Simulation summary

## Zr$_2$SnS$_2$Se$_4$ in P3m1, no. 156, -1.2% uniaxial strain along [11-20]
r2SCAN+D3(BJ) results
mean transverse normal strain: 0.268 %

## In3P2As in P-3m1, +1% uniaxial strain along [0001]
r²SCAN results
mean transverse normal strain: -0.304 %

## La$_3$LuO$_6$ in P3m1, no. 156, +3.6% uniaxial strain along [0001]
r²SCAN results
mean transverse normal strain: -0.852 %

## Hf2GaN in P63/mmc, +0.5% uniaxial strain along [1-100]
r²SCAN results
mean transverse normal strain: -0.119 %

## In$_2$Al$_5$P$_3$As$_4$ in R3m, no. 160, -4.5% uniaxial strain along [0001]
r²SCAN results
mean transverse normal strain: 1.022 %

## BaCaAs$_2$ in P$\bar{6}$m2, no. 187, -2% uniaxial strain along [1-100]
HSE results
mean transverse normal strain: 0.555 %

## kesterite copper zinc tin sulfide, +2% uniaxial strain along [001]
HSE results
mean transverse normal strain: -0.756 %

## In$_7$P$_2$As$_2$Sb$_3$ in R3m, no. 160, -1.2% uniaxial strain along [0001]
r²SCAN results
mean transverse normal strain: 0.289 %

## LuIr in P6$_3$/mmc, no. 194, +2.4% uniaxial strain along [0001]
r²SCAN results
mean transverse normal strain: -1.267 %

## Ra$_2$LaSbO$_6$ in R$\bar{3}$, no. 148, -0.75% uniaxial strain along [11-20]
GGA-PBEsol results
mean transverse normal strain: 0.256 %

## AlAsSiSe in P3m1, no. 156, -1% uniaxial strain along [11-20]
HSE06+D3 results
mean transverse normal strain: 0.246 %

## 27R-carborundum, +2% uniaxial strain along [0001]
r²SCAN results
mean transverse normal strain: -0.144 %